Calculated properties

B$_{12}$P$_6$As$_3$BiSb$_2$ [Pm] by DFT (PBEsol) => effective mass of electrons 0.27 m₀
NaBiTe$_2$ [R-3m], (11-20) slab, t$_{film}$ = 9.0 Å by HSE06@PBE => calculated band-gap energy 1.75 eV
K$_4$IBr$_2$Cl [I4/mmm] by WC => effective mass of electrons 0.33 m₀
orthorhombic perovskite BaPbO$_3$ by AM05 => ΔH$_f$ -1.69 eV/atom
CoNiAl$_2$, thin film exposing the (110) face, around 10 Å in thickness by DFT (PBE) => a-axis lattice constant 4.092 Å, b 5.688 Å, average nearest-neighbor distance 2.441 Å, thickness between the outermost atoms 8.344 Å
CdPdO$_2$ [Pmna], (110) slab, t$_{film}$ = 7.0 Å by r2SCAN meta-GGA => calculated smallest direct gap 0.755 eV
Nb$_3$CN$_2$ [C2/m], (100) slab, t$_{film}$ = 14.1 Å by DFT-LDA => density of states within about 0.2 eV of the Fermi energy 0.434 states/eV per atom
Pt2Mo-type VNi2 [Immm] by r2SCAN meta-GGA => density of states within about 0.2 eV of the Fermi energy 0.820 states/eV per atom, mean carrier speed at the Fermi energy 3.621 10⁵ m/s
LiCuCl2 [P3m1] by PET-OMAD-S (machine-learned potential) => ΔH$_f$ -1.13 eV/atom
Ru$_5$Pt [P-6m2], neutral vacancy on the ruthenium sublattice (site 2 of 3), biaxially strained by +1.5% in the (0001) plane, cell of 24 atoms by DFT (PBE) => average nearest-neighbor outward relaxation at the defect site -0.039 Å, displacement d$_{max}$ of the most displaced host atom 0.116 Å
monoclinic AlGaO$_3$ [C2/m], (100) slab, t$_{film}$ = 5.9 Å by DFT (PBEsol) => average nearest-neighbor distance 1.812 Å, extent of the slab's atomic coordinates along the surface normal 3.976 Å, shortest interatomic distance 1.777 Å
InGa$_4$Sb$_5$ [Cm], mercury substitutional on gallium (site 3 of 4), 1 out of 12 by DFT (PBEsol) (remark: doubtful) => energy of substitution 0.56 eV